DFT results

TlBa4Ti2Ta3O16 (P4/mmm)
functional: r2SCAN+rVV10
formation energy: -3.23 eV/atom

tetragonal VCoSn₄ (P4/nbm)
functional: DFT (r2SCAN)
largest atomic magnetic moment: 2.25 μB
magnetisation μ0M: 0.36 T
unsigned degree of spin polarisation at EF: 18 %
energy by which FM order is favored over the best competing order: 19 meV per magnetic atom

orthorhombic Ra₂GeO₄ (Pnma)
functional: hybrid DFT (HSE06)
calculated electronic band gap: 5.19 eV

orthorhombic InAl₄Sb₅ (Imm2), (010) surface plane
functional: r2SCAN+rVV10
surface energy γ: 0.68 J m-2

SrAgTiTaO6 (P21), no spin
functional: DFT (r2SCAN)
calculated Eg^dir: 2.54 eV

orthorhombic InAlP₂ (Pmc2₁)
functional: a search for surface states (r2SCAN)
remark: may differ on a face or cut of like energy
calculated energy depth to which empty surface states extend into the bandgap: 0.10 eV
calculated in-gap extent of occupied surface states above the bulk VBM: 0.00 eV
calculated energy range of the band gap covered by surface states: 0.10 eV

trigonal Sc₃HfHgB₇ (P3̄1m)
functional: DFT (r2SCAN)
magnetic moment: 0.00 μB/atom

HfTi3Si4 (Pm), (210) surface, slab: large
functional: the study of adsorption in BEEF-vdW (on RPBE's structures)
σ_BEEF-vdW(ΔE_ads(H)): 0.07 eV

monoclinic BeGa₂SiN₄ (Pc)
functional: an optimally tuned hybrid with spin-orbit coupling
calculated electronic band gap: 5.61 eV

LiVO2(OH)2 (P1), (1-11) surface
functional: r2SCAN+rVV10
surface energy γ: 0.49 J m-2

monoclinic BiICl₄ (C2/c), (130) surface plane
functional: r2SCAN+D4
surface energy γ: 0.13 J m-2

triclinic Mn₂B (P1̄)
functional: DFT (r2SCAN)
remark: the magnetic order is undecided
magnetic moment: 0.46 μB/atom